At the r²SCAN+rVV10 level, the reaction [C2F3O2]* + HfCl4 → Cl* + [C2F3O2]HfCl3 at a full inhibitor layer of CF3COOH (bound by CF3COOH + NH2* → C2O2F3* + NH3; 3.4 per nm²), less one molecule per cell, on amorphous Si3N4 with 4.3×10¹⁴ cm⁻² NH2 and 4.3×10¹⁴ cm⁻² NH (in-plane cell area 1.16 nm²) (remark: one patch of a glass that a learned potential made; the slab has a lower form) shows a dTS(Hf–O), reacting atoms of 2.17 angstrom, a dTS(Cl–Si), reacting atoms of 2.34 angstrom, a dTS(Hf–Cl), reacting atoms of 2.51 angstrom and a dTS(O–Si), reacting atoms of 2.37 angstrom.
At the r²SCAN+rVV10 level, the reaction HfCl4 → HfCl3* + Cl* at a full inhibitor layer of butanethiol (bound by BuSH + OH* → C4H9S* + H2O; 3.3 per nm²) on amorphous HfO2 with 6.7 OH per nm² (1.19 nm² cell) (remark: an unconfirmed saddle; one patch of a glass that a learned potential made) shows a dTS(Hf–O), reacting atoms of 2.23 angstrom, a shorter of the two reacting Cl-Hf distances at the TS of 2.82 angstrom and a longer reacting Cl–Hf bond distance at the saddle point of 3.59 angstrom.